Computed values

At the HISS level, a nearest-neighbor N$_\text{O}$–Vac$_\text{O}$ pair in alpha-aluminum oxide (R$\bar{3}$c) (spin-polarized, total moment 1 μB at charge state +2 and 0 μB at charge state +1, not the lowest-energy structure but a metastable one at charge state +1) (remark: such barriers missed their lab check, and real ones can be far lower) shows a classical activation energy for hole capture at charge +1, from the CC diagram of 0.18 eV and a nonradiative hole capture barrier in the Marcus approximation, charge state +1 before capture of 0.15 eV.